DFT results

| compound | symmetry | theory | result |
|---|---|---|---|
| Sr₂PtAg₃Sn₄ | P4̄m2, #115 | r2SCAN | reflectance dip wavelength 520 nm; reflectance at the dip 38 % |
| Ti₄NbIn₅ | P4/mmm, #123 | r2SCAN | shortest In–In bond length 2.98 Å; shortest Nb–Nb bond length 2.98 Å; shortest Ti–Ti bond length 2.98 Å |
| Mg₂NiCuGe₂ | Ibam, #72 | r2SCAN | cell volume per atom 16.0 A^3/atom |
| Y3AuZn | Cmcm | r2SCAN | shear modulus μ 31.2 GPa; Young's modulus E 80.8 GPa; negative ratio of transverse to axial strain 0.30; calculated density 7.02 g/cm^3; bulk modulus 65.6 GPa; Ranganathan–Ostoja-Starzewski anisotropy index 0.36 |
| Mg₄Ag₅Ga₂ | P2/m, #10 | r2SCAN | ωp 5.37 eV; root mean square (RMS) electron velocity on the Fermi surface 8.66 ×10⁵ m/s; resistivity–mean free path product (ρλ) 15.7 ×10⁻¹⁶ Ω m²; smallest intraband plasma frequency 4.90 eV; largest principal value of ωp 5.84 eV; figure of merit ρλ along the optimal transport axis 13.9 ×10⁻¹⁶ Ω m² |
| C₇H₅N₃OS | P2₁/c, #14 | HSE06 | calculated E_gap 3.36 eV |
| Fe₆Si | R3̄m, #166 | r2SCAN | shear modulus μ 61.6 GPa; Young's modulus E 164 GPa; negative ratio of transverse to axial strain 0.33; calculated density 7.50 g/cm^3; bulk modulus 164 GPa; Ranganathan–Ostoja-Starzewski anisotropy index 6.0 |
| K₂Pd₃NpS₆ | Fmmm, #69 | r2SCAN | magnetization M 0.00 μ_B/atom |